Calculated properties

formula & space group & case & method & remark & result & measured \\
\hline
Pd$_{13}$Te$_{3}$ & Fd$\bar{3}$m & S-on-Te substitution (site 2 of 2), 1-in-6 replacement & BEEF-vdW & doubtful: it includes the strain energy of another functional's geometry & substitution energy 0.95 eV & - \\
GaAlAsSb (100) surface & Pmm2 & 18.8 Å thick film & HISS & - & calculated band gap 1.37 eV & - \\
La$_{6}$IrCo & R$\bar{3}$ & - & HSE06 & - & calculated band gap 0.00 eV & - \\
A15 V$_{3}$Al & - & Mo-on-Al substitution, 1-in-8 replacement & r2SCAN+rVV10 & doubtful: it includes the strain energy of another functional's geometry & substitution energy 0.40 eV & - \\
NiAu$_{5}$Cu$_{6}$ & Cmmm & neutral Au vacancy (site 1 of 3), 36-atom simulation cell, with respect to the elemental phases & MACE-MPA-0 (machine-learned potential) & - & defect formation energy 0.93 eV & - \\
Cu$_{2}$CdSnTe$_{4}$ & I$\bar{4}$2m & Sr-on-Cd substitution, 1-in-4 replacement & HSE06 & doubtful: the k-mesh, or the interpolation on it, may be too coarse & lattice constant a 6.397 Å; lattice constant c 12.26 Å & - \\
LaAuZn2In & I-4m2 & (100) surface, 8.7 Å film & HSE06 & doubtful & density of states within about 0.2 eV of the Fermi level 0.386 states/eV per atom & - \\
ilmenite-type NiTiO$_{3}$ & - & - & LDA+U & not the ground state & largest spin moment on one atom 1.669 μB & ordered moment 2.3 μB (for Ni, neutron diffraction) \\
V$_{3}$Mo$_{2}$Pd & P4/mmm & Fe-on-vanadium substitution (next to 4 Mo, 4 Pd and 6 V), 1-in-12 replacement & r2SCAN & - & density of states within about 0.4 eV of the Fermi level 0.831 states/eV per atom; largest spin moment on one atom 3.059 μB & - \\
SrCa$_{5}$S$_{6}$ (010) surface & C2/m & 12.1 Å thick film & PBEsol & - & ionization potential 4.49 eV & - \\
Ga$_{5}$AlN$_{5}$As & P3 & neutral N vacancy (site 3 of 3), 36 atoms/cell & r2SCAN+rVV10 & - & calculated widest gap near the Fermi level 1.379 eV; calculated gap between filled and empty levels 0.095 eV & - \\
Pb$_{3}$O$_{4}$ & P4$_{2}$/mbc & P-on-O substitution (site 1 of 2), 1-in-16 replacement & rVV10 & doubtful & calculated widest gap near the Fermi level 0.426 eV & undoped Pb3O4 (red lead, P42/mbc): band gap 2.14 eV \\
LaRu$_{2}$GeN (100) surface & Cmcm & 3.9 Å thick film & HSE06 & - & density of states within about 0.2 eV of the Fermi level 0.402 states/eV per atom & - \\
Mg$_{4}$ZrAg$_{5}$ & P4/mmm & - & SevenNet-l3i5 (machine-learned potential) & without LO-TO splitting & top optical phonon 224 cm⁻¹ & - \\
V$_{15}$Ru & Pm$\bar{3}$m & - & HSE06 & - & density of states within about 0.4 eV of the Fermi level 1.165 states/eV per atom & - \\
NbWSi$_{3}$C$_{5}$ & P3m1 & - & PBEsol & - & density of states within about 0.4 eV of the Fermi level 0.303 states/eV per atom & - \\
Ta5Ti3C8 & C222 & Mg substituting for Ti (site 2 of 2), 1 in 6 & PBEsol & - & density of states within about 0.4 eV of the Fermi level 0.273 states/eV per atom & - \\
Fe2Pt3Ni & P4/mmm & (110) surface, 7.6 Å film & HISS & - & work function 4.76 eV & - \\
BaZrO$_{3}$ (10$\bar{1}$0) surface & R$\bar{3}$c & 5.1 Å thick film & HSE06 & - & calculated smallest direct gap 4.210 eV & bulk BaZrO3 (cubic perovskite, Pm-3m): smallest direct gap 5.3 eV (Gamma-Gamma) \\
CdHg$_{4}$Se$_{2}$Te$_{3}$ & F222 & Bi-on-Te substitution (next to 4 Hg), 1-in-9 replacement & r2SCAN+D4 & doubtful: it includes the strain energy of another functional's geometry & substitution energy 1.39 eV & - \\
RbAgO$_{2}$ & Cmcm & - & HSE06 & - & calculated band gap 2.74 eV & - \\
Hg$_{4}$Se$_{3}$S & Pm & - & PET-OMat-S+D3(BJ) (machine-learned potential) & doubtful: the cell and its end members may not have kept one structure & energy of mixing from HgS and HgSe in the Pnma structure 3.963 meV/atom & - \\
MgLa$_{2}$ (100) surface & Cmcm & 5.7 Å thick film & PBEsol & - & density of states within about 0.2 eV of the Fermi level 1.535 states/eV per atom & - \\
Ni2HfGe2 & P4/nmm & (100) surface, 3.8 Å film & WC & - & density of states within about 0.2 eV of the Fermi level 0.656 states/eV per atom & - \\